LAK on r²SCAN geometries predicts that an In atom (neighbours O at 2.08, 2.13 and 2.15 Å; H at 2.19 Å; nearest metal Zn at 3.00 Å; 1.81 Å from the defect) with the most spin in its sphere at an O vacancy holding one H (charge 0; as H on metal; the missing O was bonded to 1 In, 1 Ga and 1 Zn; nearest metals In at 1.8 Å, Zn at 2.0 Å, Ga at 2.3 Å, In at 3.7 Å and Zn at 4.1 Å) in low-density amorphous structure of InGaZnO4 at 4.75 grams per cubic centimetre (remark: a learned potential made the glass; this form is never the stable one in HSE06) has a l = 0 component of the spin population in the atom's PAW augmentation sphere of 0.145 electrons, a p contribution to the atom's net spin in its projector augmented-wave (PAW) sphere of 0.073 electrons and a d spin density integrated over the atom's PAW sphere of -0.003 electrons.